Computed values

compound; space group; system; method; remark; result
rhombohedral AgCuZn2; R-3m, #166; (11-20) slab, film thickness 4.1 Å; r²SCAN; -; work function φ 3.88 eV
rutile VO2; P42/mnm; P substituting for V, 1 in 8; r²SCAN-L; doubtful: it includes the strain energy of another functional's geometry; ΔE_sub 2.43 eV
tetragonal Cs2TiBr5I; I4mm, #107; -; PET-MAD-S 1.6 (machine-learned potential); -; volume per atom 36.4 Å3/atom
orthorhombic IrAsTe; Pca21, #29; (010) slab, film thickness 12.3 Å; HSE; -; ionisation energy 5.32 eV